gaseous MoCl5(OMe2), name: pentachloro(dimethyl ether)molybdenum
functional: binary-encounter-Bethe (BEB) theory on G0W0 levels//ωB97X-D3(BJ)
remark: not checked against measurements
total electron impact ionisation cross-section at 10 eV: 0.0527 Å²
total electron impact ionisation cross-section at 12 eV: 0.950 Å²
total electron impact ionisation cross-section at 15 eV: 4.70 Å²
total electron impact ionisation cross-section at 20 eV: 11.9 Å²
total electron impact ionisation cross-section at 30 eV: 21.7 Å²
total electron impact ionisation cross-section at 50 eV: 29.2 Å²

gaseous Ga(vinyl)3, name: trivinylgallium
functional: binary-encounter-Bethe (BEB) theory on Hartree-Fock orbitals with an ωB97M-V threshold
remark: not checked against measurements
total electron impact ionisation cross-section at 10 eV: 0.0714 Å²
total electron impact ionisation cross-section at 12 eV: 1.39 Å²

gaseous NbF2Cl, name: chlorodifluoroniobium
functional: binary-encounter-Bethe (BEB) theory on G0W0 levels//ωB97X-D3(BJ)
remark: not checked against measurements
total electron impact ionisation cross-section at 10 eV: 0.174 Å²
total electron impact ionisation cross-section at 12 eV: 0.473 Å²
total electron impact ionisation cross-section at 15 eV: 1.54 Å²
total electron impact ionisation cross-section at 20 eV: 3.75 Å²
total electron impact ionisation cross-section at 30 eV: 6.88 Å²
total electron impact ionisation cross-section at 50 eV: 9.54 Å²

gaseous OsO3F, name: fluorotrioxoosmium
functional: binary-encounter-Bethe (BEB) theory on G0W0 levels//ωB97X-D3(BJ)
remark: not checked against measurements
total electron impact ionisation cross-section at 10 eV: 0.000787 Å²
total electron impact ionisation cross-section at 12 eV: 0.0756 Å²
total electron impact ionisation cross-section at 15 eV: 0.497 Å²
total electron impact ionisation cross-section at 20 eV: 2.20 Å²
total electron impact ionisation cross-section at 30 eV: 5.26 Å²
total electron impact ionisation cross-section at 50 eV: 8.40 Å²

gaseous AlBr2, name: aluminium dibromide
functional: binary-encounter-Bethe (BEB) theory on G0W0 levels//ωB97X-D3(BJ)
remark: not checked against measurements
total electron impact ionisation cross-section at 10 eV: 0.177 Å²
total electron impact ionisation cross-section at 12 eV: 0.809 Å²
total electron impact ionisation cross-section at 15 eV: 3.03 Å²
total electron impact ionisation cross-section at 20 eV: 6.24 Å²
total electron impact ionisation cross-section at 30 eV: 9.77 Å²
total electron impact ionisation cross-section at 50 eV: 11.8 Å²

gaseous SbH3, name: antimony trihydride
functional: binary-encounter-Bethe (BEB) theory on G0W0 levels//ωB97X-D3(BJ)
remark: not checked against measurements
total electron impact ionisation cross-section at 10 eV: 0.0315 Å²
total electron impact ionisation cross-section at 12 eV: 0.493 Å²
total electron impact ionisation cross-section at 15 eV: 1.72 Å²
total electron impact ionisation cross-section at 20 eV: 3.43 Å²
total electron impact ionisation cross-section at 30 eV: 5.40 Å²
total electron impact ionisation cross-section at 50 eV: 6.34 Å²

gaseous GeClI2, name: chlorodiiodogermyl radical
functional: binary-encounter-Bethe (BEB) theory on G0W0 levels//ωB97X-D3(BJ)
remark: not checked against measurements
total electron impact ionisation cross-section at 10 eV: 0.151 Å²
total electron impact ionisation cross-section at 12 eV: 1.71 Å²
total electron impact ionisation cross-section at 15 eV: 5.07 Å²
total electron impact ionisation cross-section at 20 eV: 9.70 Å²
total electron impact ionisation cross-section at 30 eV: 15.0 Å²
total electron impact ionisation cross-section at 50 eV: 18.0 Å²

gaseous AlH2(iBu), name: dihydrido(isobutyl)aluminium
functional: binary-encounter-Bethe (BEB) theory on G0W0 levels//ωB97X-D3(BJ)
remark: not checked against measurements
total electron impact ionisation cross-section at 10 eV: 0.00196 Å²
total electron impact ionisation cross-section at 12 eV: 0.469 Å²
total electron impact ionisation cross-section at 15 eV: 2.35 Å²
total electron impact ionisation cross-section at 20 eV: 6.34 Å²
total electron impact ionisation cross-section at 30 eV: 11.7 Å²
total electron impact ionisation cross-section at 50 eV: 15.5 Å²

gaseous SeHPh, name: hydrido(phenyl)selenium
functional: binary-encounter-Bethe (BEB) theory on G0W0 levels//ωB97X-D3(BJ)
remark: not checked against measurements
total electron impact ionisation cross-section at 10 eV: 0.556 Å²
total electron impact ionisation cross-section at 12 eV: 1.65 Å²
total electron impact ionisation cross-section at 15 eV: 3.95 Å²
total electron impact ionisation cross-section at 20 eV: 8.09 Å²
total electron impact ionisation cross-section at 30 eV: 13.8 Å²
total electron impact ionisation cross-section at 50 eV: 18.1 Å²

gaseous Si(vinyl)Cl2, name: dichloro(vinyl)silicon
functional: binary-encounter-Bethe (BEB) theory on G0W0 levels//ωB97X-D3(BJ)
remark: not checked against measurements
total electron impact ionisation cross-section at 10 eV: 0.173 Å²
total electron impact ionisation cross-section at 12 eV: 0.535 Å²
total electron impact ionisation cross-section at 15 eV: 2.39 Å²
total electron impact ionisation cross-section at 20 eV: 5.99 Å²
total electron impact ionisation cross-section at 30 eV: 10.9 Å²
total electron impact ionisation cross-section at 50 eV: 14.6 Å²

gaseous CClBrI2, name: bromochlorodiiodomethane
functional: binary-encounter-Bethe (BEB) theory on G0W0 levels//ωB97X-D3(BJ)
remark: not checked against measurements
total electron impact ionisation cross-section at 10 eV: 0.118 Å²
total electron impact ionisation cross-section at 12 eV: 1.78 Å²
total electron impact ionisation cross-section at 15 eV: 5.24 Å²
total electron impact ionisation cross-section at 20 eV: 10.4 Å²
total electron impact ionisation cross-section at 30 eV: 16.4 Å²
total electron impact ionisation cross-section at 50 eV: 20.2 Å²

gaseous BFI, name: fluoroiodoboron
functional: binary-encounter-Bethe (BEB) theory on G0W0 levels//ωB97X-D3(BJ)
remark: not checked against measurements
total electron impact ionisation cross-section at 10 eV: 0.0944 Å²
total electron impact ionisation cross-section at 12 eV: 0.709 Å²
total electron impact ionisation cross-section at 15 eV: 1.95 Å²
total electron impact ionisation cross-section at 20 eV: 3.77 Å²
total electron impact ionisation cross-section at 30 eV: 6.21 Å²
total electron impact ionisation cross-section at 50 eV: 7.87 Å²

gaseous BMe3(NH3), name: amminetrimethylboron
functional: binary-encounter-Bethe (BEB) theory on G0W0 levels//ωB97X-D3(BJ)
remark: not checked against measurements
total electron impact ionisation cross-section at 10 eV: 0.0256 Å²
total electron impact ionisation cross-section at 12 eV: 0.610 Å²
total electron impact ionisation cross-section at 15 eV: 2.50 Å²
total electron impact ionisation cross-section at 20 eV: 6.12 Å²
total electron impact ionisation cross-section at 30 eV: 11.3 Å²
total electron impact ionisation cross-section at 50 eV: 15.3 Å²